formula, symmetry, case, method, remark, DOS within ~0.4 eV of E_F [states/eV per atom]
Ta5Nb5Si6, I-4, +0.8% biaxial strain in the (001) plane, AM05, -, 0.402
monoclinic ordered PtS0.25SeTe0.75, Pm, -, r2SCAN+D3(BJ), doubtful, 0.256
trigonal WNb6C2N5, P3m1, -, revTPSS, -, 0.287
hexagonal SbB7N8, P-6m2, at the lattice parameters of AlB7N8, r2SCAN+D3(BJ), -, 0.062